{"formula": "B1 BaTe", "case": "Ba-site Na (Na_Ba), optimal growth conditions for forming the defect", "xc": "r2SCAN+rVV10 with HSE06 band edges", "remark": "further charges may be stable", "defect formation energy with EF halfway between the VBM and CBM [eV]": 0.18}